reaction Ru(chd)(CO)3* → Ru(chd)(CO)2* + CO* on Ru(0001) precovered with 3.8 NH per nm², 1.59 nm² cell, chd: 1,3-cyclohexadiene / harmonic transition-state theory on optB88-vdW//rev-vdW-DF2 (remark: the same calculation in rev-vdW-DF2 missed its lab check on clean surfaces' barriers; may be too fast, as any rise to the separated fragments isn't counted) / log10 of the forward rate constant in s⁻¹ (200 °C): 12.5 / log10 of the forward rate constant in s⁻¹ (300 °C): 12.6 / log10 of the forward rate constant in s⁻¹ (400 °C): 12.6 / log10 of the reaction probability per collision from the gas (300 °C, if the layer doesn't block it): 0.0
the reaction SiH3OC(CH3)(CHC(CH3)(O))* → acac* + SiH3* on Si-terminated PtSi(011) (axes b < a < c), acac: acetylacetonate / harmonic transition-state theory on r2SCAN+rVV10//rev-vdW-DF2 (remark: the same calculation in rev-vdW-DF2 missed its lab check on barriers; a lower, chelated state may have been missed; the saddle is mainly another motion than the bond's breaking) / log10 of the forward rate constant in s⁻¹ (200 °C): -0.5 / log10 of the forward rate constant in s⁻¹ (300 °C): 1.9 / log10 of the forward rate constant in s⁻¹ (400 °C): 3.6
elementary step CH2CH(CH2)OH* + * → CH2C(CH2)OH* + H* on Ir(111) / harmonic transition-state theory on rev-vdW-DF2 (remark: this method missed its lab check on barriers) / log10 of the forward rate constant in s⁻¹ (200 °C): 9.0 / log10 of the forward rate constant in s⁻¹ (300 °C): 9.8 / log10 of the forward rate constant in s⁻¹ (400 °C): 10.4 / log10 of the backward rate constant in s⁻¹ (300 °C, per site at unit coverages): 5.9
elementary step PF2O* + * → PF2* + O* on Rh(211) / harmonic transition-state theory on RPBE//rev-vdW-DF2 / log10 of the forward rate constant in s⁻¹ (200 °C): 2.8 / log10 of the forward rate constant in s⁻¹ (300 °C): 4.6 / log10 of the forward rate constant in s⁻¹ (400 °C): 5.8 / log10 of the backward rate constant in s⁻¹ (300 °C, per site at unit coverages): 4.3
the reaction MoO2Br2* + Si* → MoO2Br* + SiBr* on Mo(111) / harmonic transition-state theory on optB88-vdW//rev-vdW-DF2 (remark: the same calculation in rev-vdW-DF2 missed its lab check on barriers; a reactant or product has no intact minimum) / log10 of the forward rate constant in s⁻¹ (200 °C, per site at unit coverages): 2.5 / log10 of the forward rate constant in s⁻¹ (300 °C, per site at unit coverages): 4.2 / log10 of the forward rate constant in s⁻¹ (400 °C, per site at unit coverages): 5.4
bromine transfer from adsorbed TaBr3 to the N-terminated ε-TaN(10-11) surface to form adsorbed TaBr2 / harmonic transition-state theory on rev-vdW-DF2 (remark: this method missed its lab check on barriers) / log10 of the forward rate constant in s⁻¹ (200 °C): 10.6 / log10 of the forward rate constant in s⁻¹ (300 °C): 11.0 / log10 of the forward rate constant in s⁻¹ (400 °C): 11.2 / log10 of the backward rate constant in s⁻¹ (300 °C, per site at unit coverages): 7.7
bond cleavage in adsorbed MoOI4 yielding MoI4* + O* on the Mo/Si termination of tetragonal MoSi2(110) / harmonic transition-state theory on RPBE//rev-vdW-DF2 / log10 of the forward rate constant in s⁻¹ (200 °C): 4.6 / log10 of the forward rate constant in s⁻¹ (300 °C): 5.9 / log10 of the forward rate constant in s⁻¹ (400 °C): 6.9 / log10 of the backward rate constant in s⁻¹ (300 °C, per site at unit coverages): 0.6 / log10 of the reaction probability per collision from the gas (300 °C): 0.0